Simulation summary

Fe4Ir, (110) slab, approx. thickness: 9 Å, orientation: {310} (parent cubic basis), substitution: Mn for outermost Fe / PBEsol+DMFT / largest paramagnetic-state d-shell local moment at long times: 3.940 Bohr magnetons / max. d-shell μ_inst: 4.032 Bohr magnetons
NbW2S3Se3 in P3m1, vanadium-on-Nb substitution, 1 out of 4 / PBEsol+DMFT / largest paramagnetic-state d-shell local moment at long times: 0.849 Bohr magnetons / max. d-shell μ_inst: 1.949 Bohr magnetons
WCr in Imma, (001) surface, 17.0 Å thick / PBEsol+DMFT / largest paramagnetic-state d-shell local moment at long times: 0.363 Bohr magnetons / max. d-shell μ_inst: 2.018 Bohr magnetons / m*/m_band: 1.200
LiLa2FeO6 in R-3, Ge substituting for Fe, 1 in 4 / PBEsol+DMFT (remark: not the ground state) / largest paramagnetic-state d-shell local moment at long times: 2.783 Bohr magnetons / max. d-shell μ_inst: 3.064 Bohr magnetons